VNbTaO6 (space group P42nm), alternating spin-up and spin-down (001) planes
functional: optPBE-vdW
net magnetization: 0.00 μB per atom

ordered Cs2Cd0.5Zn0.5Sn (space group C2/m)
functional: r²SCAN
density: 4.312 g/cm3
average nearest-neighbor distance ⟨dNN⟩: 3.305 Å
cell parameter a: 8.544 Å
unit-cell parameter b: 12.08 Å
unit cell dimension c: 7.068 Å
angle β between the conventional lattice vectors a and c: 90.73 degrees

AuNiF6 (space group R-3)
functional: GGA-PBEsol
density of states N(E) averaged over approximately EF ± 0.4 eV: 0.523 states/eV per atom
spin polarization near EF: -60.07 %
maximum local spin moment: 1.349 Bohr magnetons

Mg3LaY2Ag3 (space group Amm2)
functional: SevenNet-l3i5 (machine-learned potential)
volume: 24.8 A^3/atom

RhNi2Cu2Al5 (space group P4mm), biaxially strained by +1% in the (001) plane, cell otherwise fixed
functional: AM05
density of states N(E) averaged over approximately EF ± 0.2 eV: 0.364 states/eV per atom

Ni2TeSe3 (space group Pm)
functional: DFT-LDA
remark: doubtful: it includes the strain energy of another functional's geometry
total energy with respect to the R-3m-ordered phase: -55.06 meV/atom

HgAt2 (space group I-42d)
functional: HSE
C13: 5.07 GPa
C33: 10.67 GPa
C44: 5.59 GPa
Poisson's ratio νH in the Hill approximation: 0.227
longitudinal sound speed in the polycrystalline material: 1.130 km s⁻¹
transverse elastic wave velocity in the polycrystal: 0.672 km s⁻¹

NbSeSH (space group R3m), -4.5% uniaxial strain along [11-20], other dimensions held
functional: HSE06+BSE
index of refraction at 589 nm (excitons included): 3.792